Task: estimate the PBEsol ΔSCF on HSE06 geometries result for a Si atom (bonded to 3 O at 1.56 to 1.63 Å and 1 N at 1.78 Å; 4.2 Å from the defect's centre; 1.0 Å into the amorphous SiO2 from the interface at the N face (000-1) of GaN) at interstitial H (charge -1; 3.7 Å into the amorphous SiO2 from the interface at the N face (000-1) of GaN) in a stack of polar-oriented GaN with SiO$_2$ overlayers (remark: atoms' shifts narrowly missed their lab check; one small model of the interface; the frozen core made Si's shifts 12% too large in test molecules).
Answer: defect-induced shift in the Si 2p binding energy of the same atom -0.48 eV, initial-state contribution to the Si 2p core-level shift relative to the same atom without the defect -0.49 eV and core-hole screening contribution to the Si 2p shift with respect to the same atom in the absence of the defect 0.01 eV

Task: estimate the HSE result for an oxygen divacancy (Va$_{O}$–Va$_{O}$) in ordered Hf$_{0.5}$Zr$_{0.5}$O$_2$ [#7] (polar orthorhombic phase, Hf and Zr in alternate (001) planes, charge -1, spin 1/2, on the O site with 2 Hf and 2 Zr at a mean 2.19 Å and the O site with 2 Hf and 2 Zr at a mean 2.19 Å, about C1 symmetry, nucleus: Hf with 5 O at 2.03 to 2.21 Å, 3.31 Å from the atom with the most spin) (remark: hardly checked against measurements for such a metal; this charge is never the stable one; the isotropic part lacks core polarization).
Answer: isotropic hyperfine coupling constant of ¹⁷⁷Hf 71.2 MHz and b(¹⁷⁷Hf) in A∥ = a + 2b 5.04 MHz

Task: estimate the PBEsol on HSE06 geometries result for interstitial C next to interstitial C in diamond cubic Si [Fd-3m] (charge -1, spin 1/2, about Cs symmetry, nucleus: Si with 4 Si at 2.32 to 2.36 Å, 3.14 Å from the atom with the most spin, mean of 2 alike).
Answer: ∫(ρ↑ − ρ↓) dV over the atom's Voronoi cell 0.030 electrons

Q: What does r²SCAN give for an O atom (bonded to 4 In; 2.68 Å from the defect) at an O vacancy holding two H (charge 0; as two H on metals; the missing O was bonded to 4 In; nearest metals In at 2.0 Å, In at 2.1 Å, In at 2.9 Å, In at 3.2 Å and In at 3.6 Å) in a-In$_2$O$_3$ (remark: such values missed their lab check; a learned potential made the glass; the structure isn't a minimum in HSE06)?
A: The ¹⁷O quadrupole coupling C_Q (eQV_zz/h) is -2.17 MHz and the asymmetry parameter of the nuclear quadrupole interaction is 0.87.

Task: estimate the r2SCAN+rVV10 result for GaN:Sc (16.7 cat%), layered hexagonal structure with the layers fixed flat (stress-free, one quasi-random Ga40Sc8N48 cell).
Answer: effective number of nearest neighbors of Ga 3.8, d$_{mean}$(Ga), bond length 1.968 Å, effective number of nearest neighbors of Sc 4.6, d$_{mean}$(Sc), bond length 2.112 Å, effective number of nearest neighbors of N 3.8 and d$_{mean}$(N), bond length 1.989 Å

Task: estimate the B2GP-PLYP-D3(BJ)//ωB97X-D3(BJ) result for the gas-phase ion-pair formation e⁻ + WPhF5 → WPhF4⁺ + F⁻ + e⁻ (remark: not checked against measurements).
Answer: thermochemical threshold at 0 K 8.50 eV

Task: estimate the LAK + Boltzmann transport with a constant relaxation time result for RuSb [#62] (r2SCAN structure, axes b < a < c) (remark: the same calculation in r2SCAN missed its lab check on Hall coefficients for a constant mean free path; a component's sign depends on the scattering that is assumed).
Answer: ordinary low-field Hall coefficient R$_H$ for B ∥ a at 295 K (negative for electrons) 2.15 ×10⁻¹⁰ m³/C, ordinary low-field Hall coefficient R$_H$ for B ∥ b at 295 K (negative for electrons) -3.27 ×10⁻¹⁰ m³/C, ordinary weak-field Hall coefficient at 295 K with the field along the c axis (negative for electron-like carriers) 0.916 ×10⁻¹⁰ m³/C and low-field ordinary Hall constant at 295 K, averaged over field directions (positive if hole-like) -0.068 ×10⁻¹⁰ m³/C

Q: What does HSE give for Ca-doped wurtzite GaN with 6.25% cation substitution and compensating N vacancies on 2.08% of N sites (stress-free, one quasi-random Ga45Ca3N47 cell) (remark: this method missed its lab check)?
A: The calculated E$_g$ (counting any defect levels) is 2.1 eV.

Q: What does B2GP-PLYP-D3(BJ)//ωB97X-D3(BJ) give for the gas-phase ion-pair formation e⁻ + SnMe(OMe)2 → Sn(OMe)2⁺ (rearranged) + CH3⁻ + e⁻ (remark: not checked against measurements)?
A: The thermochemical threshold at 0 K is 9.05 eV.

Q: What does harmonic transition-state theory on rev-vdW-DF2 give for H loss from C$_2$H$_5$* to give C$_2$H$_4$* and H* on Si-terminated C49-TiSi$_2$(021) (a axis shortest, b axis longest) (remark: this method missed its lab check on barriers)?
A: The log10(k$_1$/s⁻¹), forward step, T = 200 °C is -2.9, the log10(k$_1$/s⁻¹), forward step, T = 300 °C is -0.2, the log10(k$_1$/s⁻¹), forward step, T = 400 °C is 1.7 and the 300 °C reverse rate constant per site at unit coverages, log10(k/s⁻¹) is 2.4.

Q: What does transition-state theory on optB88-vdW//r2SCAN+rVV10 give for the reaction Hf(NMe2)4 → C8H23HfN4* + H* (by C-H scission; Hf(NMe2)4 = tetrakis(dimethylamido)hafnium) at a full inhibitor layer of methanethiol (bound by MeSH → CH3S* + ½ H2; 6.1 per nm²) on bare (111) face of copper (1.48 nm² cell, gas at 10 Pa) (remark: not checked against measurements; an unconfirmed saddle; other bonds change too; the inhibitors move aside, over an unknown barrier; with estimated vibrations)?
A: The common logarithm of the rate coefficient for the reverse process (per second) at 250 °C is 3.8.

Task: estimate the HSE06 (relaxed in HSE06) result for an H-occupied O vacancy in amorphous In-Ga oxide with In:Ga = 3:1 (remark: a learned potential made the glass; not checked against measurements; leaves out levels buried in the valence band; some of its traps are shallow in r2SCAN, and may ionise in a larger cell).
Answer: scatter (standard deviation) over sites of the occupied Kohn-Sham defect level, q = -1 0.33 eV

Task: estimate the LDA result for wurtzite GaN doped with 16.7% Y on the cation sites ((0001) film at +3% biaxial strain, one quasi-random Ga40Y8N48 cell) (remark: not checked against measurements).
Answer: stiffened longitudinal acoustic velocity along c 6.90 km/s

Q: What does GGA-PBEsol give for Ta3S2 [Aem2] (r2SCAN structure, axes c < a < b) (remark: its Fermi surface is small, so slight doping could change this greatly)?
A: The ballistic conductance per unit area across the (001) plane is 0.0381 ×10¹⁵ S/m², the ballistic conductance per unit area across the (100) plane is 0.0417 ×10¹⁵ S/m², the ballistic conductance per unit area across the (010) plane is 0.0182 ×10¹⁵ S/m², the ballistic conductance per unit area across the (110) plane is 0.0390 ×10¹⁵ S/m², the ballistic conductance per unit area across the (101) plane is 0.0411 ×10¹⁵ S/m² and the ballistic conductance per unit area across the (011) plane is 0.0368 ×10¹⁵ S/m².

Task: estimate the ωB97M-V//ωB97X-D3(BJ) result for anion dissociation (FeOCl⁻ → FeCl⁻ + O, gas phase) (remark: not checked against measurements; unsure, as CCSD(T) disagrees).
Answer: dissociation energy (T = 0 K) 5.42 eV

Q: What does HSE give for an interstitial Co atom (Co$_{i}$) in α-Al$_2$O$_3$ [#167] (net spin 2 μB at charge +3 and 3 μB at charge +2, in a metastable form at charge +3) (remark: a lower electronic state was found; such barriers missed their lab check, and real ones can be far lower)?
A: The classical barrier for hole capture at charge state +2 (configuration-coordinate diagram) is 0.02 eV and the hole capture barrier from Marcus theory (initial charge state +2) is 0.03 eV.

Q: What does ωB97M-V//PBE0-D3(BJ) give for the gas-phase reaction Zr(MeCp)(NEt2)3 → Zr(MeCp)(NEt2)2 + NEt2 (remark: not checked against measurements)?
A: The enthalpy of bond dissociation at 298 K is 342.6 kJ mol⁻¹, the Gibbs free energy of reaction at 298 K and 1 bar is 277 kJ mol⁻¹, the Gibbs free energy of reaction at 500 K and 1 bar is 232 kJ mol⁻¹ and the Gibbs free energy of reaction at 700 K and 1 bar is 189 kJ mol⁻¹.

Task: estimate the transition-state theory on r2SCAN-D4//PBE0-D3(BJ) result for the gas-phase reaction B(NHtBu)3 → B(NH2)(NHtBu)2 + Me2C=CH2 (remark: not checked against measurements).
Answer: log10(k∞/s⁻¹) at 200 °C -17.5, log10(k∞/s⁻¹) at 300 °C -12.1 and log10(k∞/s⁻¹) at 400 °C -8.4

Q: What does RPBE//rev-vdW-DF2 give for the reaction CH3CH2CH2CH3* → CH3CH2CH2CH2* + H* on Ir(111) (remark: the reactant is unbound in this method, so this means little)?
A: The activation energy (E$_a$) relative to the adsorbed reactant state is 0.81 eV.

Task: estimate the optB88-vdW//rev-vdW-DF2 result for the reaction Rh(C2H4)(Cp)* → Rh(Cp)* + C2H4* on Al/Rh-terminated RhAl(110) (remark: this method puts whole depositions too far uphill).
Answer: reaction energy with each species adsorbed separately -0.53 eV

Task: estimate the HSE06 on r2SCAN geometries result for an O atom (bonded to 1 In, 1 Ga and 2 Zn; 2.85 Å from the defect) at interstitial H (charge -1; as a hydroxyl; nearest metals Zn at 2.4 Å, Zn at 2.5 Å, In at 2.6 Å, Zn at 3.0 Å and Ga at 3.4 Å) in a-InGaZnO$_4$ (remark: such values missed their lab check; a learned potential made the glass; metals trap two of the electrons, and in HSE06 such forms are almost never as stable as charge +1).
Answer: ¹⁷O quadrupole coupling C_Q (eQV_zz/h) -2.59 MHz

Task: estimate the r2SCAN with HSE06 band edges result for W incorporated on the Al sublattice (W$_{Al}$) in w-AlN (in the growth that favours it most, with chemical potentials relative to the elements of 0 eV for W and -2.23 eV for Al) (remark: an unsure finite-size correction; not checked against measurements).
Answer: E$_{form}$ at the VBM (q = +3) -3.80 eV and E$_{form}$ at the VBM (q = -3) 20.32 eV

Q: What does PBE0-D3(BJ)//ωB97X-D3(BJ) give for the reactant complex of the gas-phase oxidative addition RhCp + H2O → RhHCp(OH) (triplet) (remark: not checked against measurements)?
A: The ΔH(298 K) relative to separated reactants is -55.1 kJ mol⁻¹.

Task: estimate the r2SCAN+rVV10 result for tetragonal (P42/nmc) Hf0.5Zr0.5O2 with Ba on 3.12% of the cation sites and compensating vacancies on 1.56% of the O sites (clamped to the polar phase's (001) plane at +3% biaxial strain, in its own lowest orientation, one quasi-random Zr16Hf15BaO63 cell) (remark: the tetragonal cell is distorted, and is tetragonal only on average).
Answer: effective number of nearest neighbors of Ba 7.9, d$_{mean}$(Ba), bond length 2.644 Å, effective number of nearest neighbors of Hf 6.0, d$_{mean}$(Hf), bond length 2.118 Å, effective number of nearest neighbors of Zr 6.0 and d$_{mean}$(Zr), bond length 2.137 Å